At the rev-vdW-DF2 level, interstitial F in the subsurface of Ni/Si-terminated NiSi(010) (axes b < a < c, weakest-bound atom of a 10.4 F atoms/nm² adlayer (6 per cell), rest left on the surface, most stable site within 2.15 Å below the surface) (remark: a whole plane shifted sideways, so it may depend on the slab's size; metastable, as a structure with a displaced host atom lies lower) shows a Δr_max of the host atoms (due to all F in the cell) of 1.25 angstrom and a total host strain energy E_strain from all F atoms in the cell of 2.35 eV. According to HSE06-D3(BJ)//r2SCAN+rVV10, the etch step (*Ge)GeI3 → *GeI + GeI2(g) (GeI2 leaving; once the site has reacted with 2 HI) on H/Ge(100)-(2×1) with H-Ge-Ge-H dimers (1.28 nm² supercell) (remark: its k-points omit Γ, so the gap may be too wide) has a calculated electronic gap of the starting thin slab model, counting surface states of 1.50 eV, a HOMO level of the slab before the etch step (E_vac = 0) of -5.63 eV and a slab LUMO energy vs. vacuum before the reaction step of -4.14 eV. At the DFT-r2SCAN level, Sb diffusing by the vacancy mechanism in cubic TiRu [Pm-3m, cubic] (substitutional on the Ru site, paired with a Ru vacancy, chemical potentials limited by the elemental phases or spontaneous vacancy formation, competing compounds neglected) (remark: this method missed its lab check; a structure wasn't relaxed in its final electronic state; an upper bound; diffusion in real samples may be far faster) shows an activation energy of diffusion with equilibrium vacancies, Ru-rich of 6.89 eV and an activation energy of diffusion with equilibrium vacancies, Ti-rich of 5.19 eV. According to DFT-r2SCAN, the vacancy-H pair (V_O–H_i) in zircon (ZrSiO4) (charge +1, Cs symmetry, atom: the defect's H, with 1 Si and 1 Zr as neighbours) (remark: the H fills the vacancy) has a single-atom spring constant k_max along the stiffest direction with all other atoms clamped of 15.0 eV/Å², a middle eigenvalue of the on-site force-constant matrix with all other atoms held fixed of 3.41 eV/Å², an on-site force constant along the softest direction (all other atoms fixed) of 2.08 eV/Å² and a harmonic zero-point energy difference (H minus D) of 67 meV. At the binary-encounter-Bethe (BEB) theory on Hartree-Fock orbitals with an ωB97M-V threshold level, gaseous InCl2(iPr-amd) (name: dichloro(N,N'-diisopropylacetamidinato)indium) (remark: not checked against measurements) shows an electron energy E_max at peak ionization cross section of 78 eV. According to ωB97M-V//r2SCAN+rVV10, SiMe3(NMe2) adsorbed on α-quartz SiO2(0001) with 9.7 F per nm² (coverage 0.70 per nm², intact) (remark: not checked against measurements) has an adsorption energy (negative if bound) of -0.55 eV. At the r2SCAN on PBEsol geometries level, Ir randomly substituted for Ru in hexagonal Ru (elemental ruthenium) [P6_3/mmc, hexagonal] (N_defects/N_sites = 25.0/100) shows a density of states at the Fermi level of 0.69 states/(eV atom). According to r2SCAN on HSE06 geometries, the Ge-H pair (Ge_Al–H_i) in wurtzite aluminium nitride (charge +1, spin 1/2, about Cs symmetry, nucleus: Al with 4 N at 1.88 to 1.96 Å and 1 H at 1.99 Å, 1.99 Å from the atom with the most spin, mean of 2 alike) (remark: this charge is never the stable one) has a ²⁷Al CQ of 6.26 MHz and a Voronoi spin population of the atom of 0.003 electrons. According to ωB97M-V/SMD//B3LYP-D4, TS1 for aqueous acid hydrolysis of the Si-N bond in the silicon nitride cluster Si(NH2)3-NH2 with H3O⁺ (no further explicit waters, etchant at 1 mol/L, associative path; at this point: Si-O forms and H transfer) has a Wiberg bond index of the Si–N bond to the leaving group of 0.59, a q_IAO(central Si) of 1.75 e, an IAO charge q(N) of the leaving atom of -0.95 e and a Wiberg index for the partially formed Si-O bond of 0.38. At the DFT-r2SCAN level, an O atom (neighbours In at 2.07 Å (which has 4 O), In at 2.13 Å (5 O), In at 2.13 Å (5 O); 2.58 Å from the defect) at an O vacancy with one H 3.2 Å away (charge 0; as H on metal; the missing O was bonded to 3 In and 1 Ga; the metals nearest to the vacant site are In at 1.9 Å, Zn at 2.1 Å, In at 2.3 Å, Ga at 3.0 Å and Ga at 3.5 Å) in low-density a-InGaZnO4 (ρ = 5.53 g/cm³) (remark: a learned potential made the glass; this form is never the stable one in HSE06) shows a local s spin magnetization inside the PAW sphere of 0.010 electrons and a p-electron spin moment of the atom within its PAW sphere of 0.051 electrons. At the ωB97X-D3(BJ) level, the ligand redistribution Nb(CH3)3Cl2(g) + Zn(C2H5)2(g) → Nb(C2H5)(CH3)3Cl(g) + Zn(C2H5)Cl(g) shows a Nb–Cl bond distance (reacting bond, first reactant) of 2.32 angstrom, a MBO(Nb–Cl) for the reacting bond in the first reactant of 1.15, a Hirshfeld atomic charge on niobium in reactant 1 of 0.79 e, a separation between the Zn and C atoms of the second reactant's reacting bond of 1.96 angstrom, a Zn–C Mayer bond order in the second reactant (reacting bond) of 0.97 and a Hirshfeld partial charge on the Zn atom of the second reactant of 0.48 e. According to r2SCAN+rVV10, monoclinic (P21/c) HfO2 with La on 12.5% of the cation sites and compensating vacancies on 3.12% of the O sites, with the dopants filling adjacent cation planes in turn, normal to the polar phase's a axis (no applied stress or strain, modeled with a Hf28La4O62 cell) has a ρ of 9.560 g/cm3 and an effective polar-mode frequency of 311 cm^-1. According to DFT-r2SCAN, P substituting for C at the Si core of a 90° Shockley partial in cubic SiC (carborundum) [F-43m, cubic] (Burgers vector 1/6⟨112⟩, line along ⟨110⟩, glide plane (111), core structure: glide set, with the double-period reconstruction, one defect per 12.3 Å of line) has a nearest-neighbour distance of P in the bulk, charge state +1 of 2.15 angstrom and a Löwdin charge of P in the bulk, charge state +1 of -0.09 e. According to DFT-r2SCAN, the Mn-Be pair (Mn_Ga–Be_i) in wurtzite gallium mononitride (charge +2, Cs symmetry, local vibrational mode: the highest of 7) has a mode kinetic energy fraction on the defect Be of 0.71, a fractional contribution to the kinetic energy of the mode from one nitrogen atom located 1.64 Å from the defect beryllium of 0.17, a fractional contribution to the kinetic energy of the mode from one nitrogen atom located 1.68 Å from the defect beryllium of 0.03 and a tilt of the defect Be atom's oscillation direction away from the c-axis of 90 degrees. According to r2SCAN-D4//ωB97X-D3(BJ), the gas-phase ion-pair formation e⁻ + CrO2(OiPr)2 → CrO2(OiPr)⁻ + OiPr⁺ (rearranged) + e⁻ (remark: not checked against measurements; the double hybrid and the other functionals disagree) has a thermodynamic energy threshold E_thr at 0 K of 6.98 eV. At the G0W0@ωB97X-D3(BJ)//ωB97X-D3(BJ) level, gaseous Rh(PF3)3 (name: tris(trifluorophosphine)rhodium) (remark: not checked against measurements) shows a binding energy of occupied level 13 counted down from the HOMO, degenerate levels counted once of 16.3 eV, a binding energy of occupied level 14 counted down from the HOMO, degenerate levels counted once of 16.6 eV, a binding energy of occupied level 15 counted down from the HOMO, degenerate levels counted once of 17.5 eV, a binding energy of occupied level 16 counted down from the HOMO, degenerate levels counted once of 18.6 eV, a binding energy of occupied level 17 counted down from the HOMO, degenerate levels counted once of 19.1 eV and a binding energy of occupied level 18 counted down from the HOMO, degenerate levels counted once of 19.5 eV. According to PBE0-D3(BJ)/SMD//B3LYP-D4, water-induced Si–H scission in SiH(OH)2-H under aqueous conditions (neat H₂O, associative path, 3 added explicit H₂O) (remark: this method missed its lab check) has a G(reactant complex) − G(separated reactants) at 25 °C of 8.0 kJ mol⁻¹, a Gibbs free energy of the intermediate (adduct) relative to the separated reactants at 25 °C of 74.7 kJ mol⁻¹, a ΔG(TS2, Si–H cleavage + H transfer) vs. separated reactants at 25 °C of 91.0 kJ mol⁻¹ and a Gibbs energy ΔG of the post-reactive complex relative to the reactants at infinite separation (25 °C) of -74.1 kJ mol⁻¹. According to binary-encounter-Bethe (BEB) theory on G0W0 levels//ωB97X-D3(BJ), gaseous PdI (name: palladium monoiodide) (remark: not checked against measurements) has a peak total electron-impact ionisation cross-section of 12.4 Å² and an electron energy E_max at peak ionization cross section of 62 eV. At the DFT-PBEsol level, NaCl-type AlN with 16.7% Li and 16.7% Ta substitution on the cation sublattice (zero stress, one Al32Li8Ta8N48 special quasirandom structure (SQS)) (remark: not checked against measurements) shows a cell parameter a of 4.141 angstrom. At the DFT-HSE06 level, the Ga-Y pair (Ga_Hf–Y_Zr) in HfZrO4 (hafnium zirconate) [Pc, monoclinic] (polar orthorhombic phase, Hf and Zr in alternate (001) planes, charge -1, spin 1/2, about C1 symmetry, nucleus: Ga with 6 O at 1.98 to 2.06 Å, part of the defect, 2.0 Å from the atom with the most spin) (remark: this charge is never the stable one) shows a ⁶⁹Ga quadrupolar coupling constant CQ of 12.0 MHz, an EFG asymmetry parameter η of 0.53, a Voronoi spin population of the atom of -0.009 electrons, an integrated s spin density inside the atomic PAW sphere of -0.005 electrons and an atomic p spin population ρp (PAW sphere) of -0.007 electrons. At the ωB97M-V/SMD//B3LYP-D4 level, the second transition state in the aqueous cleavage of the Si-N bond of Si(OPO(OH)2)(OH)2-NHSiH3 (a cluster model of nitride in phosphoric acid) by HF with H3PO4 (3 further explicit waters, etchant at 1 mol/L, its parts already together, associative path; at this point: Si-F forms and H transfer) shows a Wiberg bond index of the Si–N bond to the leaving group of 0.47, a q_IAO(central Si) of 1.84 e, an IAO charge q(N) of the leaving atom of -0.93 e and a Wiberg index for the partially formed Si-F bond of 0.10. At the rev-vdW-DF2 level, the reaction CHCHCCHO* → CHCHCCO* + H* on Ir(100) shows a d(C–H) at the transition state for the bond being cleaved of 1.58 angstrom, a magnitude of the imaginary vibrational wavenumber at the saddle point, slab kept rigid of 391 cm^-1, a net charge on the adsorbate at the saddle point (Bader partitioning) of -0.48 e and a ZPE correction to the forward barrier of -0.20 eV. According to r2SCAN+rVV10, the etch step (*F)2GaF2 → the surface without it + GaF3(g) (GaF3 leaving; once the site has reacted with 3 F2) on unpassivated GaSb(110) surface (surface unit cell of 1.58 nm²) (remark: not checked against measurements; other bonds change too) has a ΔEr for forming the separated products of 1.74 eV. At the ωB97X-D3(BJ) level, an intermediate in the gas-phase ligand metathesis TaF5 + Ga(CH3)3 → Ta(CH3)F4 + Ga(CH3)2F (total spin 0, having both the existing and the new bonds) shows a Ta-F internuclear distance for the bond broken in going from reactants to products of 2.01 angstrom, a Ta-F Mayer bond order (bond broken by the reaction) of 0.62, a Ga-C internuclear distance for the bond broken in going from reactants to products of 2.17 angstrom, a Ga-C Mayer bond order (bond broken by the reaction) of 0.50, a tantalum–carbon distance for the bond that the reaction forms of 2.38 angstrom and a bond order (Mayer) of the Ta–C bond formed on going from reactants to products of 0.63. At the r2SCAN on HSE06 geometries level, the Ca-N pair (Ca_Al–N_O) in α-aluminium oxide (charge +1, spin 1/2, about C1 symmetry, nucleus: Al with 4 O at 1.75 to 2.13 Å and 1 N at 1.88 Å, 1.88 Å from the atom with the most spin) (remark: this charge is never the stable one) shows a ²⁷Al CQ of 8.50 MHz and a Voronoi spin population of the atom of -0.002 electrons. According to r2SCAN+rVV10, (0001)-oriented wurtzite Al0.86B0.14N between short-circuited nitrogen-terminated NbN(111) electrodes (8 cation planes thick, ordered alloy with zigzag chains of the rarer cation, rock-salt NbN strained to fit the film, single domain, at the interface that the polarization points toward) (remark: not checked against measurements; an electrode reconstructed; an interface reacted; the film reconstructed here) has a number of contacts from film Al to electrode N, normalized by interface area of 12.6 per nm², a minimum Al(film)–N(electrode) interatomic distance d_min of 1.84 angstrom, an avg. contact length, film Al to electrode N of 1.99 angstrom, a number of contacts from film Al to electrode Nb, normalized by interface area of 12.6 per nm², a minimum Al(film)–Nb(electrode) interatomic distance d_min of 2.82 angstrom and an avg. contact length, film Al to electrode Nb of 3.18 angstrom. At the r2SCAN on HSE06 geometries level, the Mg-H pair (Mg_Ti–H_i) in tetragonal strontium titanium oxide (charge 0, spin 1/2, about C1 symmetry, nucleus: Sr with 12 O at 2.61 to 2.92 Å, 2.81 Å from the atom with the most spin) (remark: this charge is never the stable one; some of the distortion may be the host's own; the isotropic part lacks core polarization) shows an isotropic ⁸⁷Sr hyperfine coupling constant of 3.99 MHz and a b(⁸⁷Sr) (hyperfine convention A∥ = a + 2b) of -0.19 MHz. At the DFT-r2SCAN level, a Ga atom (with a share of the trapped electrons; neighbours O at 1.91, 1.92 and 1.94 Å; nearest metal Ga at 2.67 Å; 1.65 Å from the defect) at an O vacancy (charge 0; the missing O was bonded to 2 Ga and 1 Zn; nearest metals Ga at 1.4 Å, Ga at 1.7 Å, Zn at 2.1 Å, Ga at 3.5 Å and Ga at 3.8 Å) in amorphous Ga-Zn-O with Ga:Zn = 2:1 (remark: such values missed their lab check; a learned potential made the glass) shows a quadrupole interaction constant C_Q of the ⁷¹Ga nucleus of -16.8 MHz and an EFG asymmetry parameter η of 0.62. At the DFT-r2SCAN level, an O atom (bonded to 4 In; 3.79 Å from the defect) at interstitial H (charge +1; as a hydroxyl; nearest metals In at 2.6 Å, In at 2.7 Å, In at 2.8 Å, In at 2.9 Å and In at 3.0 Å) in amorphous In-Zn-O with In:Zn = 5:1 (remark: such values missed their lab check; a learned potential made the glass) shows a ¹⁷O quadrupolar coupling constant C_Q of -3.28 MHz and an EFG asymmetry parameter η of 0.81. At the PBEsol ΔSCF on HSE06 geometries level, a Ge atom (bonded to 1 O at 1.79 Å and 3 Ge at 2.47 to 2.51 Å; 1.5 Å from the defect's centre; 0.9 Å into the amorphous GeO2 from the interface) at an O vacancy (charge 0; 1.5 Å into the amorphous GeO2 from the interface) in a stack of GeO2/Ge(001) stack (remark: atoms' shifts narrowly missed their lab check; one small model of the interface; includes this model's interface dipole) shows a ΔBE(Ge 2p) vs. the interior mean of defect-free Ge of 0.68 eV, an initial-state (IS) core-level shift ΔEIS of Ge 2p, with the mean binding energy inside the defect-free germanium taken as zero of 0.29 eV and a ΔBE(Ge 2p), final-state term, w.r.t. mean line inside defect-free Ge of 0.39 eV. At the r2SCAN+rVV10 level, BuSH adsorbed on bare monoclinic ZrO2(-111) (coverage 0.75 per nm², reacted: split into C4H9S (on Zr) and H (on O), 1 S-H bond opened) (remark: not checked against measurements; other products may be lower) shows a reactive adsorption energy relative to the gas-phase molecule (negative = exothermic) of -1.76 eV. According to harmonic transition-state theory on rev-vdW-DF2, HCOOH* dissociation to COOH* and H* on the Rh(111) surface at a Cp precoverage of 1.3 nm⁻² (1.57 nm² surface supercell) (remark: this method missed its lab check on clean surfaces' barriers; any barrier to entering the layer is left out) has a log10 of the reactive sticking coefficient at 300 °C, neglecting site blocking by the layer of -0.6.